With r2SCAN+rVV10, we obtain for tetragonal P4mm BaTiO3 (001) grown on a SrO-terminated SrRuO3(001) bottom electrode and capped with an Ir(001) top electrode, in short circuit (17 cation planes, TiO2-terminated, cubic perovskite SrRuO3 and fcc Ir electrodes strained to the film, abrupt single-domain model, P down, away from the top interface) (remark: not checked against measurements; sensitive to spin; a band edge is near the Fermi level in r2SCAN+rVV10, so carriers may spill into the film) a D at the film center of 31.1 μC/cm².
With RPBE//r2SCAN+rVV10, we obtain for initially bare Ni(111), after adsorbing 14.4 S per nm² (0.62 nm² cell) (remark: a rebuilt layer, which a real surface needn't reach; its electronic state is in doubt; r2SCAN+rVV10 missed its lab check on level shifts) a work function change upon surface modification of 0.01 eV.